Crystal  Symmetry  Functional  Result
LiAc3Co2O9  P-3m1, trigonal  r2SCAN+U  ab-plane hole mass 2.9 m_0; c-axis hole effective mass 5.3 m_0
In2Ga4Al  Cmmm, orthorhombic  r2SCAN meta-GGA  perceptual lightness L* 97; CIELAB a* (+ red, − green) 0.00; colour coordinate b* 0.00; chroma in the CIE L*a*b* colour space 0.00
WCr3B4  Imm2, orthorhombic  r2SCAN meta-GGA  distance between nearest boron atoms 1.80 Å; shortest Cr–B bond length 2.18 Å; shortest W–B bond length 2.25 Å
La2RuRh3As4  P-4m2, tetragonal  r2SCAN meta-GGA  unscreened intraband plasma energy 3.21 eV; unscreened plasma energy (minimum over polarisation directions) 1.81 eV; lowest plasmon excitation energy 16.83 eV; solar absorptance αs (opaque) 48 %; luminous transmittance of a 10 nm thick film 29 %; hyperbolic window width 0.00 eV
C10H10O5Pb  P-1  r2SCAN+rVV10  mean Bader charge on lead atoms 1.51 e; mean Bader charge on hydrogen atoms 0.17 e; mean Bader charge on carbon atoms 0.31 e; mean Bader charge on oxygen atoms -1.27 e
Ca2YAu2  P4/mbm  r2SCAN meta-GGA  ΔHf -0.72 eV atom⁻¹
Cu2Ag7  I4/mmm, tetragonal  r2SCAN meta-GGA  Fermi-level density of states 0.27 per eV per atom
URhGe  Pnma  r2SCAN meta-GGA  mean Bader charge on uranium atoms 1.48 e; mean Bader charge on rhodium atoms -1.01 e; mean Bader charge on germanium atoms -0.47 e
Zr2Ru5Si2Sb  P4/mbm, tetragonal  r2SCAN meta-GGA  plasma frequency ωp 2.51 eV; vF,rms 3.38 ×10⁵ m/s; ρλ 31.8 ×10⁻¹⁶ Ω m²; minimum plasma frequency 1.58 eV; Drude plasma energy (maximum over directions) 3.73 eV; electrical resistivity times electron mean free path (ρ·λ) for transport along the best axis 14.8 ×10⁻¹⁶ Ω m²
NbVCP  P63mc  r2SCAN meta-GGA  volume per atom 12.3 A^3/atom
UMn2Si2  I4/mmm, tetragonal  r2SCAN meta-GGA  mean Bader charge on uranium atoms 1.46 e; mean Bader charge on manganese atoms 0.26 e; mean Bader charge on silicon atoms -0.98 e
Li2VO(P2O7)  P21/c  r2SCAN+U shifted to the HSE06 gap  E_onset (direct absorption, α = 1/μm) 4.31 eV; calculated absorption onset relative to the band gap 0.08 eV; E_onset (direct absorption, α = 10/μm) 5.86 eV; α_dir(589 nm) 0.00 per μm; limiting efficiency of a 0.5-micrometre-thick solar cell based on the direct absorption spectrum 0.0 %